{"formula": "Ca6HfSe5S3", "sg": "Fmm2", "xc": "HSE06 hybrid DFT", "conduction-band effective mass [m_0]": 0.54}
{"formula": "α-NiMoO4", "xc": "optB88-vdW", "remark": "doubtful: it includes the strain energy of another functional's geometry", "enthalpy of formation [eV/atom]": -1.8, "measured": "formation enthalpy -251.3 kcal/mol (298 K)"}
{"formula": "Ag2CdGeSe3Te", "sg": "Cm", "case": "(010) surface, 16.8 Å film", "xc": "HSE06 hybrid DFT", "theoretical VBM–CBM gap [eV]": 1.5}
{"formula": "SrTeO4(010) slab", "sg": "P2/c", "case": "film thickness 18.1 Å", "xc": "DFT (PBEsol)", "CBM depth below vacuum [eV]": 3.9}
{"formula": "InGa3Al4Sb4As4", "sg": "P1", "xc": "r2SCAN meta-GGA", "conduction-band effective mass [m_0]": 0.09}
{"formula": "InGaZnO4(11-20) slab", "sg": "R3m", "case": "film thickness 6.6 Å", "xc": "r2SCAN meta-GGA", "CBM depth below vacuum [eV]": 4.5}
{"formula": "BaReF6", "sg": "R-3m", "xc": "HISS", "theoretical VBM–CBM gap [eV]": 5.2}
{"formula": "theta-TaN", "xc": "r2SCAN meta-GGA", "cell length a [Å]": 2.936, "lattice constant c [Å]": 2.884, "measured": "a = 2.933, c = 2.864 Å (WC type, formed under pressure)"}
{"formula": "TlInF3", "sg": "C2/m", "case": "(110) surface, 12.5 Å film", "xc": "vdW-DF3-opt1", "VBM depth below vacuum [eV]": 6.0}
{"formula": "TaW3MoN5", "sg": "P3m1", "xc": "TM", "electronic DOS in a window of about ±0.4 eV centered on the Fermi energy [states/eV per atom]": 0.459}
{"formula": "ZrIr2Ni", "sg": "P4/mmm", "xc": "MS-B86bl", "electronic DOS in a window of about ±0.4 eV centered on the Fermi energy [states/eV per atom]": 0.751}
{"formula": "HAlSeO5", "sg": "C2/c", "xc": "r2SCAN meta-GGA", "average nearest-neighbor distance around Se (CN = 4) [Å]": 1.643}
{"formula": "LaCuO3", "sg": "Imma", "case": "v_O× (6-fold site), 40-atom simulation cell", "xc": "DFT (PBEsol)", "electronic DOS in a window of about ±0.4 eV centered on the Fermi energy [states/eV per atom]": 0.283}
{"formula": "Rh5Pt3", "sg": "P4/mmm", "xc": "r2SCAN meta-GGA", "volume [Å³ per atom]": 14}
{"formula": "Sn3SiGe2N8", "sg": "Cm", "xc": "DFT (PBEsol)", "mh* (harmonic average over directions) [m_0]": 0.769, "shear modulus (VRH average) [GPa]": 122.5, "VRH Young's modulus [GPa]": 306.0, "largest normal-mode wavenumber at the simulation cell's Brillouin-zone center [cm^-1]": 829.7, "mixing energy relative to Sn3Ge3N8 and Sn3Si3N8 in the Imm2 structure [meV per atom]": -9.477, "ν_VRH": 0.249}
{"formula": "perovskite SrHfS3", "sg": "Pnma", "case": "(100) surface, 3.5 Å film", "xc": "PET-OMat-S+D3(BJ) (machine-learned potential)", "E_surf [J m-2]": 1.1}
{"formula": "Ca2AgIn(110) slab", "sg": "Pmma", "case": "film thickness 9.1 Å", "xc": "MS1", "E_vac − EF [eV]": 3.1}
{"formula": "YbAl2Ge2(0001) slab", "sg": "P-3m1", "case": "film thickness 13.5 Å", "xc": "HSE06 hybrid DFT", "E_vac − EF [eV]": 4.3}
{"formula": "β-MoB2", "sg": "R-3m", "case": "Br substituting for B (site 1 of 2), 1 in 16", "xc": "r2SCAN meta-GGA", "cell length a [Å]": 3.085, "lattice constant c [Å]": 21.14, "⟨dNN⟩ (dopant site, 3-fold coordination) [Å]": 2.335, "per-atom volume change ΔV/V0 [%]": 6.184}
{"formula": "Sc3InTi2Zn2N2", "sg": "Fmmm", "xc": "DFT (PBEsol)", "remark": "doubtful: the cell and its end members may not have kept one structure", "mixing energy relative to Sc2TiZnN and In2TiZnN in the P4/mmm structure [meV per atom]": -9.635}
{"formula": "Ba2AgO3", "sg": "Immm", "case": "C_O (next to 2 Ag), substitution level 1/15", "xc": "r2SCAN meta-GGA", "energy of substitution [eV]": 7.1}
{"formula": "Ba2Zn(110) slab", "sg": "I4/mmm", "case": "film thickness 14.3 Å", "xc": "r2SCAN meta-GGA", "E_vac − EF [eV]": 2.5}
{"formula": "Mg7In2Ga2", "sg": "C2/m", "xc": "HSE06 hybrid DFT", "electronic DOS in a window of about ±0.4 eV centered on the Fermi energy [states/eV per atom]": 0.309}
{"formula": "NaScAs2O7", "sg": "C2", "xc": "MACE-MPA-0 (machine-learned potential)", "enthalpy of formation [eV/atom]": -2.1}
{"formula": "MgSc2Hf(110) slab", "sg": "P4/mmm", "case": "film thickness 4.5 Å", "xc": "MGGAC", "E_vac − EF [eV]": 3.4}
{"formula": "ZrTiAs2Te2(100) slab", "sg": "Imm2", "case": "film thickness 3.6 Å", "xc": "SevenNet-l3i5 (machine-learned potential)", "E_surf [J m-2]": 0.7}
{"formula": "CaLa27Zr4", "sg": "Pm-3m", "xc": "HSE06 hybrid DFT", "electronic DOS in a window of about ±0.4 eV centered on the Fermi energy [states/eV per atom]": 1.227}
{"formula": "Zr3MoC2N2(010) slab", "sg": "Cm", "case": "film thickness 8.0 Å", "xc": "SevenNet-l3i5 (machine-learned potential)", "E_surf [J m-2]": 2.3}
{"formula": "La3GeN(100) slab", "sg": "P4/mbm", "case": "film thickness 10.5 Å", "xc": "DFT (PBEsol)", "E_surf [J m-2]": 0.8}
{"formula": "YFe4As2", "sg": "P42/mnm", "xc": "r2SCAN meta-GGA", "net magnetization [Bohr magnetons per atom]": 1.5}
{"formula": "CaAg2SnS4(100) slab", "sg": "I-42m", "case": "film thickness 6.1 Å", "xc": "HSE06 hybrid DFT", "VBM depth below vacuum [eV]": 6.2}
{"formula": "ScNiAl", "sg": "P31m", "case": "Ge_Al, substitution level 1/9", "xc": "HSE06 hybrid DFT", "energy of substitution [eV]": -0.5}